Computed values

RPBE//rev-vdW-DF2 gives the surface reaction CH3N(CH2)CH2_ads → CH2N(CH2)CH2_ads + H_ads on single-crystal Pt(111) an intrinsic activation energy of the surface step, from the adsorbed reactant of 0.75 eV.

RPBE//rev-vdW-DF2 gives the reaction HCOOH* → CHOH* + O* on Mo(110) precovered with 2.3 acac per nm² (1.75 nm² cell, acac: acetylacetonate) (remark: the layer has a lower arrangement that the search missed; the reactant is unbound in this method, so this means little; the top lies below the separated reactants or products) an intrinsic activation energy of the surface step, from the adsorbed reactant of -0.03 eV.